Calculated properties

When orthorhombic ordered Ga₀.₈Al₀.₂Sb (space group Imm2, no. 44) is calculated with SCAN (remark: doubtful: the gap is so narrow that the bands may be inverted), the harmonic average of the effective mass of holes over crystal directions is 0.047 m_0.
When hexagonal Hf₂NSe (space group P6₃/mmc, no. 194) is calculated with r2SCAN meta-GGA, the volume is 15 Å³/atom.
We ran r2SCAN+D3(BJ) on monoclinic MgZnPb₂Br₈ (space group C2/m, no. 12) ([010] axis strained uniaxially by -1.5%) and found that its maximum first-shell bond length around magnesium is 2.705 angstrom and its average transverse strain is 0.331 %.
When trigonal LaPt₂CuSi₂ (space group P-3m1, no. 164) is calculated with r2SCAN meta-GGA, the c-axis resistivity–mean free path product is 20.55 10⁻¹⁶ Ω m².